Simulation summary

We ran PBEsol on FeRh3Al2 (space group P4/mmm) and found that its polycrystalline transverse sound velocity is 3.383 km s⁻¹ and its Debye temperature (elastic) is 477.5 K.